Computed values

formula & symmetry & theory & calculated bandgap energy [eV] & measured \\
\hline
TaFeB2 & Pnma & r2SCAN & 0.00 & - \\
Pb3 Yb1 & Pm-3m, cubic & r2SCAN & 0.00 & band gap 0 eV (L1_2, a metal, no gap) \\